First-principles data

ordered Zr0.25Ti0.75Se2, atomically thin sheet / HSE06 / electron affinity χ: 5.22 eV
cubic TiRhCoSn (F-43m), Zn_Sn, 1 in 8 / r2SCAN (remark: not the ground state) / a: 6.185 Å / average distance from the impurity site to the 8 nearest atoms: 2.627 Å / change in cell volume per atom: -1.475 %
rhombohedral Ca3RuO6 (R-3), F_O (site 2 of 2), 1 in 24 / r²SCAN0 / net spin magnetisation per cell: 9 μ_B
orthorhombic Sn2SiN4 (Imma) / PBEsol / average electron effective mass: 0.16 mₑ
AgAl6 (I4/mmm), (001) surface, 13.7 Å film / TASK / WF: 4.34 eV
tetragonal Cr3Al4 (I4/mmm), (100)-oriented surface, 4.5 Å film / PET-OMat-S (machine-learned potential) / surface energy: 2.08 J/m2
tetragonal Zr5NbAu2 (P-4m2) / MACE-MPA-0 (machine-learned potential) / formation energy: -0.29 eV/atom
MgPtAgGa (F-43m), (110) surface, 8.9 Å film / HISS / DOS within ~0.2 eV of EF: 0.306 states/eV per atom
cubic AgSnSb (F-43m), (110)-oriented surface, 7.1 Å film / LDA (remark: doubtful) / WF: 4.56 eV
rhombohedral CoNi2Zn (R-3m), (10-10)-oriented surface, 4.3 Å film / PBEsol / WF: 4.71 eV
monoclinic CdSn2I6 (C2/m), atomically thin sheet, 2 layers / HSE06+D3 / electron affinity χ: 3.61 eV
tetragonal ordered In0.6Al0.4As0.2Sb0.8 (I-4m2), (100)-oriented surface, 4.5 Å film / r2SCAN / ionisation energy: 4.92 eV
monoclinic Mg5In2Sn2 (C2/m) / HSE06 (remark: doubtful: it includes the strain energy of another functional's geometry) / formation energy: -0.09 eV/atom
cubic Nb6WAl (Pm-3), Ga_Al, 1 in 4 / LDA (remark: doubtful: it includes the strain energy of another functional's geometry) / substitution energy E_sub: -0.14 eV
tetragonal SrLa5In4 (P4/mmm) / PBEsol / elastic modulus C33: 41.13 GPa / elastic modulus C44: 25.19 GPa / Poisson's ratio νH in the Hill approximation: 0.301 / longitudinal sound velocity vl (polycrystalline): 2.985 km s⁻¹ / S-wave velocity of the polycrystalline material: 1.592 km s⁻¹ / θD from elastic constants: 166.2 K
tetragonal Sc2AlN3 (I4/mmm) / HSE06 / elastic modulus C33: 409.8 GPa / elastic modulus C44: 202.6 GPa / Poisson's ratio νH in the Hill approximation: 0.190 / longitudinal sound velocity vl (polycrystalline): 10.38 km s⁻¹ / S-wave velocity of the polycrystalline material: 6.422 km s⁻¹ / θD from elastic constants: 965.4 K